First-principles data

Cd2GeSiAs4 in I-4 was studied in SG4, where its E_f equals -0.04 eV per atom.
InS3 in P1, No. 1 was studied in optB86b-vdW (remark: doubtful: it includes the strain energy of another functional's geometry), where its E_f equals -0.38 eV per atom.
HgSb2Te2Cl2 in C2/m, No. 12 was studied in DFT-r2SCAN, where its E_f equals -0.42 eV per atom.
Within DFT-HSE06, ScZn2Sb in I4/mmm (remark: doubtful: it includes the strain energy of another functional's geometry) is found to have an E_f of -0.32 eV per atom.
IrCu4Al5 in P4/m, No. 83 was studied in DFT-HSE06, where its E_f equals -0.40 eV per atom.
Within DFT-PBEsol, La3ScO in Pm-3m, No. 221 is found to have an E_f of -1.18 eV per atom.
Mg2Zr3Cu in P4/mmm, No. 123 was studied in DFT-PBEsol, where its E_f equals 0.02 eV per atom.
Within SevenNet-0 (machine-learned potential), InGa2AlP4 in R3m, No. 160 is found to have an E_f of -0.41 eV per atom.